Computed values

1. gas-phase dissociation SbH2(NMe2)⁺ → SbH2⁺ + NMe2: ωB97M-V//ωB97X-D3(BJ) (remark: not checked against measurements) dissociation energy at 0 K 3.05 eV
2. the gas-phase dissociative electron attachment e⁻ + Ta(NtBu)Br2 → TaBr2⁻ + NtBu: PBE0-D3(BJ)//ωB97X-D3(BJ) (remark: not checked against measurements; a ground state's spin is unsure) thermochemical threshold energy at 0 K 4.55 eV
3. the reaction MoO2Br2* → MoO2Br* + Br* on Mo(110) precovered with 10.7 Si per nm², 1.12 nm² cell: optB88-vdW//rev-vdW-DF2 (remark: the same calculation in rev-vdW-DF2 missed its lab check on clean surfaces' barriers; an adsorbed state may be short-lived; no saddle, as the path falls straight to the products; the top lies below the separated reactants or products) energy of the proposed path's top above the adsorbed reactant -0.05 eV
4. amorphous mixed oxide of indium, gallium and zinc in the atomic proportions 2:1:2, In atom (with a share of the trapped electrons; neighbours O at 2.12, 2.17, 2.20 and 2.25 Å; nearest metal In at 2.87 Å; 2.12 Å from the defect) at an O vacancy holding one H (charge -1; as H on metal; the missing O was bonded to 3 In; nearest metals In at 2.1 Å, In at 2.1 Å, In at 2.2 Å, Ga at 3.3 Å and In at 3.3 Å): LAK ΔSCF on r²SCAN geometries (remark: not checked against measurements; a learned potential made the glass; metals trap two of the electrons, and in HSE06 such forms are almost never as stable as charge +1; without the cell's charged background, about 0.2 eV higher per unit of positive charge) core-level In 3d binding-energy shift (relative to its element's mean in the defect-free film) -0.23 eV
5. gas-phase dissociation ZnH(iPr)⁺ → Zn(iPr) + H⁺: ωB97M-V//ωB97X-D3(BJ) (remark: not checked against measurements) dissociation energy at 0 K 8.42 eV
6. rhodium aluminide (RhAl) (Pm$\bar{3}$m), Al-rich by 0.2 at.%: RPBE + dilute-defect thermodynamics (remark: the same calculation in r2SCAN missed its lab check on diffusion in compounds) effective activation energy at 300 °C of diffusion by the Al vacancy, formation plus migration 3.46 eV, effective activation energy at 300 °C of diffusion by the Rh vacancy, formation plus migration 3.16 eV, effective activation energy at 300 °C of diffusion by the Al antisite-vacancy pair, formation plus migration 4.31 eV, effective activation energy at 300 °C of diffusion by the Rh antisite-vacancy pair, formation plus migration 7.33 eV, effective activation energy at 300 °C of diffusion by the divacancy, formation plus migration 3.51 eV, effective activation energy at 300 °C of diffusion by the Rh interstitial, formation plus migration 7.76 eV
7. the aqueous cleavage of the Si-N bond of Si(NHSiH3)2(NH2)-NH2 (a cluster model of silicon nitride) by water, 3 further explicit waters, in pure water, associative path: LC-ωPBE-D3(BJ)/SMD//B3LYP-D4 (remark: this method missed its lab check; ωB97M-V's Si-N barriers are far below those from measured etch rates) Gibbs energy barrier at 25 °C (largest rise from the reactants or any minimum reached first) 76.8 kJ/mol, log10 of the Eyring rate per bond in s⁻¹ (25 °C, in pure water) -0.7
8. nickel monosilicide (NiSi) (Pnma), MnP structure with b < a < c, sheared on the (001) plane in the [010] direction, remaining stresses relaxed to zero: DFT (PBEsol) (remark: the same calculation in r2SCAN missed its lab check; not well converged with the k-mesh, so an early peak may not be real) ideal shear strength (first peak of the true stress) 8.70 GPa
9. the aqueous cleavage of the Si-O bond of Si(OH)3-OSi(OH)3 (a cluster model of SiO2) by HF with H3O⁺, 3 further explicit waters, etchant at 1 mol/L, its parts already together, associative path: PBE0-D3(BJ)/SMD//B3LYP-D4 (remark: this method missed its lab check) Gibbs energy of the third intermediate relative to the separated reactants (adduct, 25 °C) 40.1 kJ/mol, Gibbs energy of the product complex relative to the separated reactants (25 °C) 6.0 kJ/mol
10. amorphous In-Ga-Zn oxide (In:Ga:Zn = 4:2:3), In atom (bonded to 5 O; 3.15 Å from the defect) at an O vacancy holding one H (charge +1; as H on metal; the missing O was bonded to 2 In and 1 Ga; nearest metals Ga at 1.6 Å, In at 2.1 Å, In at 2.9 Å, In at 3.1 Å and Ga at 3.2 Å): HSE06 on r²SCAN geometries (remark: such values missed their lab check, which had only other elements; a learned potential made the glass) quadrupole coupling C_Q of ¹¹⁵In 210 MHz
11. H-terminated Si(100)-(2×1) (one H per dimer atom), band of the bend of CH bonded to two C and Hf (mixed with the rock of CH3 bonded to N; the 2nd highest in wavenumber of 6 such; one mode per cell) at the reacting site after the step Si-H* + HfCp(NMe2)3 → Si-Hf(C5H5)(NMe2)2* + HNMe2, in-plane cell area of 1.2 nm²: DFT (PBEsol) (remark: the product may have lower forms) harmonic wavenumber 1223 cm-1
12. amorphous In-Ga-Zn oxide (In:Ga:Zn = 1:3:6), In atom (bonded to 5 O; 3.96 Å from the defect) at an O vacancy holding one H (charge -1; as H on metal; the missing O was bonded to 1 Ga and 2 Zn; nearest metals Ga at 1.5 Å, Zn at 1.7 Å, Zn at 1.8 Å, Zn at 2.7 Å and Ga at 3.3 Å): LAK on r²SCAN geometries (remark: such values missed their lab check, which had only other elements; a learned potential made the glass; metals trap two of the electrons, and in HSE06 such forms are almost never as stable as charge +1) quadrupole coupling C_Q of ¹¹⁵In 191 MHz
13. initially bare TiN(100), after adsorbing 1.4 F per nm², 0.71 nm² cell: RPBE//r²SCAN+rVV10 work function 3.51 eV, change in work function from the unmodified surface 0.87 eV
14. zincblende gallium monophosphide (F$\bar{4}$3m), migration of the C interstitial, path: the lowest for long-range travel, charge 0: DFT (PBEsol) (remark: not checked against measurements) lowest principal value of the saddle's elastic dipole less the ground state's orientation average (positive if it expands the crystal) -8.0 eV, middle principal value of the saddle's elastic dipole less the ground state's orientation average (positive if it expands the crystal) 0.9 eV, highest principal value of the saddle's elastic dipole less the ground state's orientation average (positive if it expands the crystal) 5.9 eV
15. 5-layer stack of GaS in AbbA BccB CaaC AbbA BccB stacking, stacking listed bottom to top, anions in uppercase: rev-vdW-DF2 with spin-orbit coupling (remark: not checked against measurements) calculated band gap 1.7 eV
16. SiH$_{3}$ adsorbed on the Br-precovered Si-terminated C54-TiSi$_{2}$(111) surface (8.8 Br/nm²), in-plane cell area 1.36 nm²: rev-vdW-DF2 (remark: the surface itself rearranges; an adsorbed state may be short-lived; the layer has a lower arrangement that the search missed; the search may have missed a lower arrangement of the layer; may include a further rebuilding of the surface; the layer is metastable) shortest bond from adsorbate Si to surface Si 2.42 Å, Si-H bond length within the adsorbate 1.49 Å
17. Al$_{3}$Ni$_{2}$ (P$\bar{3}$m1), Al-rich by 0.2 at.%: r²SCAN + dilute-defect thermodynamics (remark: this method missed its lab check on diffusion in compounds) effective activation energy at 300 °C of diffusion by the Al vacancy, formation plus migration (in the basal plane) 3.96 eV, effective activation energy at 300 °C of diffusion by the Ni vacancy, formation plus migration (in the basal plane) 3.07 eV, effective activation energy at 300 °C of diffusion by the Ni interstitial, formation plus migration (in the basal plane) 3.57 eV
18. gas-phase dissociative electron attachment e⁻ + MgH(NEtMe) → MgH⁻ + NEtMe: CCSD(T)//ωB97X-D3(BJ) (remark: not checked against measurements) thermochemical threshold energy at 0 K 2.22 eV
19. GaN(10$\bar{1}$0) surface terminated by one NH$_{2}$ per top-layer Ga and one H per top-layer N, reaction N-GaMe2* + H → N-GaMe* + CH4 (ligand's removal by a hydrogen atom; following N-H* + GaMe3 → N-GaMe2* + CH4; the grafted Ga is bonded to one N and one NH2 of the surface), A = 0.99 nm² per surface cell: r²SCAN+rVV10 (remark: not checked against measurements) reaction energy (from the separated reactants to the separated products) -1.32 eV, reaction energy (from the separated reactants to the separated products, at the best site found) -1.37 eV, reaction energy (from the separated reactants to the adsorbed products, before desorption) -1.49 eV, desorption energy of the gaseous product 0.16 eV
20. amorphous Si$_{46}$N$_{32}$C$_{26}$H$_{28}$ (SiCN:H, [H] = 21 at.%), reaction Si-N + HF → Si-F + H-N of one molecule with one Si-N bond, via the lowest-energy TS located among the bonds studied: r²SCAN+rVV10 (remark: barely checked against measurements; the glass is a bond-switching model; this glass's gap and easiest reactions may be those of defects; probably about 0.2 eV too low, to judge by coupled cluster on molecules) activation barrier (from the molecule's lowest state beside the bond) 0.26 eV
21. the reaction Ru(dmbd)* → Ru(CH3C(CH2)C(CH2)CH2)* + H* on Ru(10-15), dmbd: 2,3-dimethylbutadiene: rev-vdW-DF2 (remark: this method puts whole depositions too far uphill) reaction energy (each species adsorbed separately) -0.60 eV
22. AlMo$_{3}$ (Pm$\bar{3}$n), unsupported (100) film with a thickness of 0.68 nm, made, slab of 5 atomic layers ending in aluminum/molybdenum planes on both sides: PBEsol on rescaled r²SCAN geometries (remark: functionals differ widely on its moments) largest atomic magnetic moment 0.00 μB
23. ordered PbZr$_{0.5}$Ti$_{0.5}$O$_{3}$ (R3m), interstitial Ta (Ta$_\text{i}$): G0W0 from r²SCAN + r²SCAN relaxation energies (remark: a lower state may be missing; the guest may have taken a host atom's site; spin-orbit coupling matters here, and is left out; less sure for a partly filled d or f shell; the host's gap is unsure; not converged with the cell's size; not checked against measurements) transition level above valence band (+4/+3) 3.09 eV
24. Cl⁻ coordination to aqueous [PtCl2(H2O)2] forming [PtCl3(H2O)]⁻ with loss of H2O: DLPNO-CCSD(T)/CBS//B3LYP-D4 plus ωB97M-V/SMD solvation with no outer waters (remark: the same calculation in ωB97M-V/SMD missed its lab check; the method's mean absolute error on like measurements is 9.5 log units) log10 of the binding constant at 25 °C 12.2